DFT results

Calculations on KLi2LaBr6 [R3] with MACE-MPA-0 (machine-learned potential) yield a volume of 31.5 Å³ per atom.
With r2SCAN+D3(BJ)-ATM, we obtain for C2N2O6S2 [#15] (P = 3 GPa) a volume of 11.3 Å³ per atom.